When an isolated pair of neutral H and Ta atoms (lowest electronic state found, relative to the separate atoms) is calculated with scalar-relativistic Hartree-Fock (remark: not checked against measurements), the interaction energy (0.07 Å apart) is 7998.0 eV, the interaction energy (0.1 Å apart) is 4559.2 eV, the interaction energy (0.125 Å apart) is 3126.9 eV, the interaction energy (0.15 Å apart) is 2246.1 eV, the interaction energy (0.2 Å apart) is 1252.6 eV and the interaction energy (0.25 Å apart) is 757.1 eV.
When a Cl atom (in Cl2HSi; bonded to Si; one of 2 alike) of reacted SiHCl3 (split into Cl2HSi (on O) and Cl (on Mo)) on p(2×1)-O/Mo(110) (0.5 ML, threefold hollow) (coverage 0.89 per nm²) is calculated with PBEsol ΔSCF on r2SCAN+rVV10 geometries (remark: its lab check passed, but had no case like this; other products may be lower), the core-level Cl 2p3/2 binding energy (from the Fermi level, calibrated to one measured line) is 200.17 eV.